According to r²SCAN, the (11-20) surface of Li2SnN2 (P-3m1) (8.1 Å film) has a surface energy of 1.6 J/m2.
At the r²SCAN level, L10 MnGa(110) surface (3.8 Å thick film) (remark: doubtful: it includes the strain energy of another functional's geometry) shows a surface energy of 1.2 J/m2.
At the PBE level, CdHgZn3S5(11-20) surface (R3m) (5.9 Å thick film) (remark: doubtful: it includes the strain energy of another functional's geometry) shows a surface energy of 0.3 J/m2.
According to revPBE, AlGa2PAs2(100) surface (Imm2) (8.0 Å thick film) (remark: doubtful: it includes the strain energy of another functional's geometry) has a surface energy of 0.6 J/m2.